## YGa2(11-20)/TiSi2(010) [Fddd], fit 3
r2SCAN+rVV10 results
work of separation: 2.51 J/m²
shortest distance across: 2.43 Å
contact potential: -0.0401 eV

## Ca4As2O(001)/BaSe3(001)
r2SCAN+rVV10 results
work of separation: 0.993 J/m²
shortest distance across: 2.44 Å
interface dipole: -2.00 eV

## KDyS2(0001)/AgCuS(100)
r2SCAN+rVV10 results
work of separation: 0.638 J/m²
shortest distance across: 2.48 Å
interface dipole: -3.32 eV

## hexagonal MoS2(0001)/GaAs(111)A, fit 3
r2SCAN+rVV10 results
work of separation: 0.368 J/m²
shortest distance across: 3.28 Å
interface dipole: 0.168 eV

## P42/nmc ZrO2(100) on Ia-3 Lu2O3(110)
r2SCAN+rVV10 results
work of separation: 3.37 J/m²
shortest distance across: 2.09 Å
interface dipole: 0.563 eV

## MgPdF6(01-12)/RbI(110)
r2SCAN+rVV10 results
work of separation: 0.390 J/m²
shortest distance across: 2.63 Å
interface dipole: 1.69 eV

## P63/mmc WSe2(0001) on F-43m GaSb(110), fit 3
r2SCAN+rVV10 results
work of separation: 0.224 J/m²
shortest distance across: 3.50 Å
interface dipole: 0.0498 eV

## TeO2(101)/RbNdSe2(10-14)
r2SCAN+rVV10 results
work of separation: 0.630 J/m²
shortest distance across: 2.43 Å
interface dipole: 0.341 eV